Task: estimate the HSE06@PBE result for a (100)-oriented Zr<sub>2</sub>O<sub>2</sub>STe surface (space group #4) (film thickness 11.6 Å).
Answer: computed smallest valence-to-conduction band gap at the same k-point 2.349 eV